Au<sub>3</sub>Cu<sub>7</sub>Ga<sub>4</sub> (P-1, triclinic), neutral Ga-site vacancy (V<sub>Ga</sub>) (next to 4 Au and 6 Cu), 28-atom supercell, referenced to the pure elements; DFT (PBEsol); formation energy: 1.18 eV
HgAsP (P3m1); HSE06+D3(BJ); calculated largest eigenvalue gap in the neighborhood of the Fermi level: 0.779 eV; calculated E<sub>LUMO</sub> − E<sub>HOMO</sub>: 0.779 eV